Computed values

| compound | symmetry | theory | remark | result |
|---|---|---|---|---|
| anti-K2NiF4-type Bi2Ba4O | - | DFT (PBEsol) | - | formation energy -1.50 eV per atom |
| BaCaSn3O8 | Cm | rigid-ion Morse (force field) | without LO-TO splitting | highest zone-center phonon 763 cm⁻¹ |